Computed values

[r²SCAN+U and HSE06] monoclinic chromium vanadium oxide (CrV3O9) (C2/c): electronic dielectric constant = 4.04, ionic contribution to the dielectric constant = 4.72, index of refraction = 2.01, birefringence Δn = 0.032, normal-incidence reflectivity from ε∞ = 0.113, optical polarizability = 23.4 Å³ per formula unit
[HSE06 + SOC] trigonal Hf2N2S (P-3m1): 900 K intrinsic carrier concentration = 7.1e+14 cm^-3
[PBEsol + SOC] cubic Ta-Cr compound TaCr2 (Fd-3m): unscreened plasma frequency = 3.7 eV, square root of the mean-square Fermi velocity = 0.24 ×10⁶ m/s, electronic density of states N(EF) for both spin directions = 1.20 per eV per atom, total e–ph coupling constant = 0.78, transport e-ph coupling strength (λtr) = 0.78, energy below which phonons contribute 50% of the transport coupling constant λtr = 24 meV
[r2SCAN meta-GGA] scheelite-type KO4Re: mean on-site interatomic force constant (IFC) for K = 38 N/m, mean on-site interatomic force constant (IFC) for Re = 1263 N/m, mean on-site interatomic force constant (IFC) for O = 306 N/m
[r2SCAN meta-GGA] Zn3BeO4 (I-42m): ε(0) = 8.7
[HSE06 hybrid DFT] tetragonal sodium indium telluride (NaInTe2) (I4/mcm): electronic dielectric constant = 8.00, index of refraction = 2.83, birefringence Δn = 0.464, normal-incidence reflectivity from ε∞ = 0.228, optical polarizability = 20.6 Å³ per formula unit
[r²SCAN+rVV10] LiZnPSe4 (I-4) (remark: without LO-TO splitting): highest-frequency Γ mode without LO–TO splitting = 433 cm⁻¹
[r2SCAN meta-GGA] monoclinic BaMo2O9Te: 1D u_rms(Ba) at 0 K = 0.043 angstrom, 1D u_rms(Mo) at 0 K = 0.036 angstrom, 1D u_rms(Te) at 0 K = 0.035 angstrom, 1D u_rms(O) at 0 K = 0.062 angstrom